| Compound | Symmetry | Functional | Calculated band gap [eV] |
|---|---|---|---|
| InRe7Te8Se8Cl32 | P1 | HSE06+D3 | 1.65 |